When substitutional Rh on the Hf site (Rh_Hf) in HZO [Pc, No. 7] (spin magnetic moments of 1 and 0 μB in charge states -4 and -5, respectively, metastable in charge state -5) is calculated with HSE06 + one-dimensional multiphonon theory (remark: it has rearranged away from the named sites; one charge is never the lowest (negative U); the repulsion is overstated; such values missed their lab check badly, and real capture can be far faster), the σ_n (direct multiphonon, 300 K, q = -4) is 4.6e-23 cm², the σ_n (direct multiphonon, 450 K, q = -4) is 6.2e-22 cm², the nonradiative electron capture coefficient at room temperature, direct multiphonon emission, for a center initially in charge state -4 is 4e-16 cm³/s and the local Arrhenius activation energy of the electron-capture cross-section σ_n at about 300 K, trap charge -4 before capture is 0.18 eV.
When the Ga-Ti pair (Ga_Al–Ti_Al) in wurtzite aluminum nitride (charge 0, spin 1/2, about C1 symmetry, nucleus: Al with 4 N at 1.88 to 1.90 Å, 3.03 Å from the atom with the most spin) is calculated with r²SCAN on HSE06 geometries (remark: the isotropic part lacks core polarization), the isotropic hyperfine parameter a for ²⁷Al is 22.2 MHz and the ²⁷Al dipolar hyperfine coupling b (A_∥ = a_iso + 2b) is 0.80 MHz.
We ran HSE06 on substitutional Ru on the Ti site (Ru_Ti) in tetragonal strontium titanate [I4/mcm, No. 140] (charge +1, spin 3/2, about C1 symmetry, nucleus: Ru with 6 O at 1.90 to 1.96 Å, part of the defect and with the most spin) (remark: some of the distortion may be the host's own) and found that its net spin within the atom's Voronoi cell is 2.022 electrons, its s-projected spin magnetization within the atom's PAW sphere is 0.008 electrons, its p-projected spin magnetization within the atom's PAW sphere is 0.005 electrons and its integrated d spin density inside the atomic PAW sphere is 2.004 electrons.
When the product complex of the gas-phase protolysis Ru(MeCp)2 + CH3OH → Ru(CH3O)(MeCp) + MeCpH (singlet; MeCpH: 1-methylcyclopentadiene) is calculated with r²SCAN-D4//ωB97X-D3(BJ) (remark: not checked against measurements), the 298 K enthalpy referenced to the isolated reactants is 103.6 kJ mol⁻¹.
When an In atom (bonded to 4 O; to 5 O without the defect; 2.40 Å from the defect) at an O vacancy holding one H (charge -1; as H on metal; the missing O was bonded to 1 In and 2 Zn; nearest metals Zn at 1.8 Å, In at 2.4 Å, Zn at 2.4 Å, In at 3.4 Å and Zn at 3.7 Å) in amorphous indium-zinc oxide (1:1 In:Zn) is calculated with HSE06 on r²SCAN geometries (remark: such values missed their lab check, which had only other elements; a learned potential made the glass; it may ionize in a larger cell; metals trap two of the electrons, and in HSE06 such forms are almost never as stable as charge +1), the ¹¹⁵In C_Q is 325 MHz.
When an O atom (bonded to 2 Ga and 1 Zn; 3.23 Å from the defect) at an O vacancy holding one H (charge -1; as H on metal; the missing O was bonded to 2 Ga and 1 Zn; nearest metals Ga at 1.9 Å, Zn at 2.1 Å, Ga at 2.6 Å, Zn at 3.0 Å and Zn at 3.1 Å) in amorphous gallium-zinc oxide (1:1 Ga:Zn) is calculated with LAK on r²SCAN geometries (remark: such values missed their lab check; a learned potential made the glass; metals trap two of the electrons), the ¹⁷O C_Q is 4.30 MHz.
When the cleavage of the Si–Si bond in the Si cluster model SiF3-SiH2F by aqueous HF2⁻ (1 M etchant, 3 more waters treated explicitly, associative channel) is calculated with DLPNO-CCSD(T)/CBS//B3LYP-D4 plus ωB97M-V/SMD solvation (remark: this method missed its lab check), the G_rel of the reactant complex (RC) at 25 °C, with the infinitely separated reactants set to zero is 30.1 kJ mol⁻¹, the Gibbs free energy difference ΔG at 25 °C of transition state 1 (Si-O formation accompanied by H transfer) with respect to the sum of the isolated reactants is 34.0 kJ mol⁻¹, the Gibbs free energy at 25 °C of adduct intermediate Int1 referenced to the infinitely separated reactants is -1.3 kJ mol⁻¹, the Gibbs energy of the second transition state relative to the separated reactants (Si-F forms, Si-O breaks and 3 H transfers, 25 °C) is 29.1 kJ/mol, the Gibbs free energy of the second intermediate (adduct) relative to the separated reactants at 25 °C is -22.7 kJ mol⁻¹ and the Gibbs energy at 25 °C of the third activated complex (formation of the Si–F bond and transfer of hydrogen) taking the separated reactants as zero is 5.3 kJ mol⁻¹.
We ran r²SCAN+rVV10 on CHF3 on 1 ML Cl-capped Si(111) (one Cl atop each top Si) (adsorbed without dissociation, 0.87/nm²) and found that its Bader net charge on the adsorbed molecule or its fragments is -0.01 e and its adsorbate-induced shift of the vacuum level is 0.42 eV.
We ran transition-state theory on r²SCAN+rVV10 on the reaction O-SiH2Me* + H2O → O-SiHMe(OH)* + H2 (co-reactant's ligand exchange; following O-H* + SiH3Me → O-SiH2Me* + H2; the grafted Si is bonded to one O of the surface) on OH-functionalized amorphous SiO2 (4.1 groups/nm²) (computational cell spanning 1.45 nm^2) (remark: this method missed its lab check on barriers; one patch of a glass that a learned potential made) and found that its log10(k/s⁻¹) from the adsorbed state at 300 °C is 1.3 and its log10(k/s⁻¹) from the adsorbed state at 400 °C is 2.6.
We ran HSE06 on the Al-W pair (Al_Hf–W_Hf) in monoclinic hafnium oxide (charge 0, spin 1/2, about C1 symmetry, nucleus: Al with 6 O at 1.85 to 2.18 Å, part of the defect, 3.8 Å from the atom with the most spin) (remark: the isotropic part lacks core polarization) and found that its isotropic hyperfine parameter a for ²⁷Al is 1.78 MHz and its ²⁷Al dipolar hyperfine coupling b (A_∥ = a_iso + 2b) is 0.47 MHz.
We ran ωB97X-D3(BJ) on the gas-phase abstraction Ru(cod)(CO)3 + CH3 → Ru(cyclo[CH2CH2CHCHCH2CHCHCH])(CO)3 + CH4 (cod: 1,5-cyclooctadiene) and found that its Hirshfeld atomic charge of ruthenium in product 1 is 0.29 e, its length of the newly formed C–H bond in the second product is 1.10 Å, its MBO of the newly formed C–H bond in product 2 is 1.00 and its C Hirshfeld charge (product 2) is -0.17 e.
When one H2 molecule in HfAl2O5 with an amorphous structure (at one cell's bottleneck, in a ring of 4 Al, 2 Hf and 6 O atoms, centred 1.5 Å from the nearest atom of the undisturbed glass, closest contact H to O 2.08 Å, at the transition state) is calculated with r²SCAN+rVV10 (remark: a learned potential made the glass; for the intact gas, which may also react with the glass), the QTAIM charge of the molecule is -0.03 e, the intramolecular bond distance is 0.739 Å, the maximum atomic displacement of the glass is 0.65 Å and the strain energy E_strain of the host glass is 0.65 eV.
When O on As's site next to Si on As's site in zinc-blende GaAs [F-43m] (charge -1, spin 1/2, about C1 symmetry, nucleus: As with 4 Ga at 2.44 to 2.46 Å, 2.46 Å from the atom with the most spin) is calculated with HSE06 (remark: this charge is never the stable one), the arsenic-75 quadrupolar coupling constant C_Q is -29.0 MHz, the asymmetry parameter η is 0.71, the net spin within the atom's Voronoi cell is 0.055 electrons, the s-projected spin magnetization within the atom's PAW sphere is 0.004 electrons, the p-projected spin magnetization within the atom's PAW sphere is 0.020 electrons and the integrated d spin density inside the atomic PAW sphere is 0.002 electrons.
We ran r²SCAN molecular dynamics on one impact of a neutral 15 eV Ar atom on bare a-InGaZnO4 (normal incidence, aimed at a point 0.1 Å from the middle of the widest gap between the top atoms, trajectory passing 1.13 Å from O 1.8 Å below the top and 1.83 Å from Zn 2.4 Å below the top, slab at 0 K, depth measured down from the host's highest atom, negative above it) (remark: one trajectory, not a mean; a learned potential made the glass) and found that its projectile depth at 1.3 fs is -1.34 Å, its projectile depth at 8.9 fs is -0.69 Å, its projectile depth at 16.7 fs is -0.04 Å, its projectile depth at 25.1 fs is 0.60 Å, its projectile depth at 34.9 fs is 1.18 Å and its projectile depth at 46.1 fs is 1.69 Å.
We ran DD-RSH-CAM on substitutional Pt on the Ga site (Pt_Ga) in Ga3AlP4 [P-43m, No. 215] (atomically ordered alloy) and found that its r_min(Pt–P), charge state q = +1 is 2.30 Å, its distance of the Pt atom from the lattice site, charge +1 is 0.23 Å, its r_min(Pt–P), charge state q = 0 is 2.34 Å, its distance of the Pt atom from the lattice site, charge 0 is 0.01 Å, its r_min(Pt–P), charge state q = -1 is 2.32 Å and its distance of the Pt atom from the lattice site, charge -1 is 0.19 Å.
When SiH2SiH2 on Mo3Si(110) with Si termination and an Cl precoverage of 4.4 per nm² (periodic surface cell of 1.35 square nanometres) is calculated with optB88-vdW//rev-vdW-DF2 (remark: the same calculation in rev-vdW-DF2 missed its lab check on clean surfaces), the E_form using SiH4 gas and H2 gas as references is -1.73 eV and the change in adsorption energy relative to the clean surface (positive = weaker binding) is -0.24 eV.
We ran RPBE//r²SCAN+rVV10 on the reaction H2S(g) → S(surface) + H2(g) on initially bare Au(100), after adsorbing 11.9 S per nm² (1.34 nm² cell) (remark: r2SCAN+rVV10 missed its lab check; a rebuilt layer, which a real surface needn't reach) and found that its cumulative average reaction energy up to this coverage, starting from zero is 0.12 eV.
When the band of the wag of NH2 bonded to Hf and Si (the lower in wavenumber of 2 such; one mode per cell) at the reacting site before the step N-HfCl2(NH2)* + NH3 → N-HfCl(NH2)2* + HCl (earlier: HfCl4 binds at N-H and loses Cl as HCl, then NH3 replaces the grafted group's Cl with NH2, releasing HCl) on β-Si3N4(0001) with 6.0 NH2 and 6.0 NH per nm² (1.5 nm² cell) is calculated with PBEsol (remark: not checked against measurements; rough, from few k-points), the sum of the two in-plane components of the infrared intensity per cell is 390 km/mol.
When an O atom (neighbours Zn at 1.95 Å (which has 4 O), Zn at 2.05 Å (5 O), In at 2.14 Å (4 O), In at 2.27 Å (6 O); 1.93 Å from the defect) at an O vacancy (charge +2; the missing O was bonded to 1 In and 3 Zn; nearest metals Zn at 2.3 Å, In at 2.3 Å, Zn at 2.6 Å, Zn at 2.7 Å and Zn at 2.7 Å) in amorphous indium-zinc oxide (1:3 In:Zn) is calculated with r2SCAN (remark: such values missed their lab check; a learned potential made the glass), the ¹⁷O C_Q is -2.81 MHz and the electric field gradient asymmetry parameter is 0.31.
We ran TASK on r²SCAN+rVV10 geometries on hexagonal 2H-MoTe2 (P63/mmc) with Te sites 2.08% occupied by Se (5.4×10²⁰ dopants/cm³) (layered bulk, neutral dopants in a periodic supercell, undoped r2SCAN+rVV10 lattice parameters, without SOC) (remark: not checked against measurements) and found that its VBM energy of the doped crystal relative to the pristine VBM, after alignment at the host cores is 0.007 eV, its VBM spectral weight is 100 %, its Se contribution to the valence band maximum is 0.6 %, its ΔE_C on doping (host-core aligned) is 0.007 eV, its retained spectral weight at the conduction band minimum (CBM) is 94 % and its CBM weight on Se is 0.4 %.
We ran r²SCAN-D4//ωB97X-D3(BJ) on the gas-phase dissociative ionization e⁻ + HfCp(NMe2)2 → HfCp(NMe2) + NMe2⁺ (rearranged) + 2 e⁻ (remark: not checked against measurements) and found that its thermochemical threshold at 0 K is 9.90 eV.
We ran ωB97X-D3(BJ) on the gas-phase ligand exchange via proton transfer IrCl(CO)3 + CH3CH(CH3)OH → Ir(CH3CH(CH3)O)(CO)3 + HCl and found that its length of the newly formed Ir–O bond in the first product is 1.97 Å, its BO_Mayer(Ir–O) of the new bond in product 1 is 0.71, its Hirshfeld atomic charge of iridium in product 1 is 0.04 e, its length of the newly formed H–Cl bond in the second product is 1.28 Å and its MBO of the newly formed H–Cl bond in product 2 is 0.99.
We ran HSE06 on r²SCAN+rVV10 geometries on S-substituted polar orthorhombic HfO2 (Pca2_1) with S on 1.56% of the anion sites (homogeneous switching, Pca2_1 → Pbcm → Pca2_1 with O crossing the cation planes, stress-free Hf32O63S cell) (remark: not checked against measurements) and found that its switching barrier E_b is 176.2 meV per formula unit.
When polar orthorhombic (Pca21) Hf0.5Zr0.5O2 with Ge on 3.12% of the cation sites and Ce on 3.12% of the cation sites (stress-free, one quasi-random Hf15Zr15GeCeO64 cell, uniform polarization reversal with the polar and spacer layers swapping roles) is calculated with r²SCAN+rVV10 (remark: this method missed its lab check; another path to the same state is lower; real films switch at far lower fields), the ideal coercive field from the steepest point of the switching energy profile, forward is 14.6 MV/cm and the intrinsic E_c from the steepest slope of the path (backward) is 14.1 MV/cm.
When dissolved Be in Pd2Si [P-62m] (rich limits set by the pure elements or spontaneous vacancies, ignoring other compounds) is calculated with r2SCAN (remark: this method missed its lab check; this route is in doubt), the Q (V_Pd mechanism, equilibrium, Pd-rich, from the most stable site) is 4.90 eV and the equilibrium activation energy Q for diffusion via Pd vacancies in the Si-rich limit, measured from its lowest-energy site is 1.60 eV.
We ran r²SCAN+rVV10 on the reaction PCl2* → PCl* + Cl* (decomposition of an adsorbed fragment; the group's Cl moves to a surface Ge atom that is two bonds from its site, and its P atom bonds to a surface Ge atom that is bonded to its site) at neighbouring atoms of two dimers in one row (Ge-PCl2 and Ge-Cl) on (001)-(2×1) surface of Ge, clean away from the reaction site (2.56 nm² simulation cell) and found that its zero-point energy correction to the activation energy is -0.02 eV and its ΔE_ZPE of the reaction is 0.00 eV.
We ran r²SCAN+rVV10//rev-vdW-DF2 on the reaction MoO2(acac)2* → MoO2(CH3C(O)CHC(CH2)O)(acac)* + H* on Mo(321) (acac: acetylacetonate) (remark: this method puts whole depositions too far uphill) and found that its reaction energy at infinite separation of the adsorbed species is -1.71 eV.
We ran HSE06 on r²SCAN geometries on an O atom (bonded to 1 In and 2 Ga; 3.33 Å from the defect) at an O vacancy (charge +2; the missing O was bonded to 1 Ga and 2 Zn; nearest metals Zn at 2.3 Å, Zn at 2.4 Å, Ga at 2.5 Å, Zn at 2.9 Å and Ga at 3.0 Å) in amorphous In-Ga-Zn oxide (In:Ga:Zn = 1:3:6) (remark: such values missed their lab check; a learned potential made the glass) and found that its ¹⁷O C_Q is 5.31 MHz.
We ran r2SCAN on an O atom (bonded to 3 In and 1 Ga at 1.87 to 2.33 Å) in amorphous indium-gallium oxide (3:1 In:Ga) (quenched structure 5, no defects) (remark: such values missed their lab check; a learned potential made the glass) and found that its ¹⁷O C_Q is -2.55 MHz and its electric field gradient asymmetry parameter is 0.68.
When the first intermediate in the aqueous cleavage of the Ge-O bond of GeF3-OSi(OH)3 (a cluster model of a silicate of Ge) by HF with H3O⁺ (3 further explicit waters, etchant at 1 mol/L, its parts already together, associative path; at this point: adduct) is calculated with ωB97M-V/SMD//B3LYP-D4, the Wiberg bond index of the Ge–O bond to the leaving group is 0.70, the IAO partial charge of the central Ge is 1.93 e and the IAO charge q(O) of the leaving atom is -0.98 e.
We ran optB86b-vdW on r²SCAN geometries on Ca migration by the vacancy mechanism in Al3Sc [Pm-3m] (on Al's site, paired with a vacancy of Al) (remark: not checked against measurements; activation energies built on it missed their lab check) and found that its migration barrier in all three dimensions is 1.30 eV and its highest saddle-point energy for solute jumps, relative to the most stable solute–vacancy pair is 1.30 eV.
We ran HISS on interstitial H in amorphous Al-Sn-Zn oxide (Al:Sn:Zn = 1:2:4) (remark: a learned potential made the glass; leaves out levels buried in the valence band) and found that its scatter (standard deviation) over sites of the occupied Kohn-Sham level of H, q = -1 is 0.35 eV.